Calculated properties

We ran PBE0-D3(BJ)//ωB97X-D3(BJ) on the gas-phase dissociative ionization e⁻ + 4-FC6H4NH2 → C6H5FN⁺ (SMILES [NH]c1ccc(F)cc1) + H + 2 e⁻ (parent molecule: 4-fluoroaniline) and found that its Eth (thermochemical, 0 K) is 11.69 eV.